{"compound": "solid Ta(C5H15N2Si)(NtBu)(NMe2)2 (C5H15N2Si has SMILES CN(C)[N-][Si](C)(C)C)", "system": "molecular crystal, space group P21/c, Z = 8 in the primitive cell", "method": "rev-vdW-DF2", "mean Ta-N bond length [Å]": 2.051, "shortest intermolecular C-H contact [Å]": 2.67, "shortest intermolecular H-H contact [Å]": 2.17, "shortest intermolecular C-C contact [Å]": 3.49, "shortest intermolecular Ta-C contact [Å]": 4.24}